First-principles data

| crystal | case | functional | remark | result |
|---|---|---|---|---|
| 3-atom Ni cluster adsorbed on Si(111) whose top Si atoms each carry one CH3 | most stable configuration found, no reaction with the surface | rev-vdW-DF2 | the same calculation in r2SCAN+rVV10 missed its lab check; an atom lies within the surface; the flat form isn't level | binding energy per atom against isolated adatoms (positive if bound) 0.17 eV; energy per atom relative to the bulk metal 0.64 eV |
| Mo_4 on low-temperature (α) cristobalite SiO2(101), 4.9 F·nm⁻² | most stable configuration found, no reaction with the surface | r2SCAN+rVV10 | this method missed its lab check; rests on an intact structure that is metastable against reacting with the surface | binding energy per atom against isolated adatoms (positive if bound) 2.20 eV; energy to detach one atom as an isolated adatom 3.82 eV; energy per atom relative to the bulk metal 3.58 eV; binding energy per atom against free atoms (positive if bound) 2.41 eV; energy to split into adsorbed clusters of 2 and 2 atoms 3.71 eV |